CoCrS₂Br₂, free-standing 2D crystal by PBEsol -> density of states N(E) averaged over approximately EF ± 0.2 eV 0.219 states/eV per atom, degree of spin polarisation around EF 31.03 %, max. atomic spin moment ms 2.604 Bohr magnetons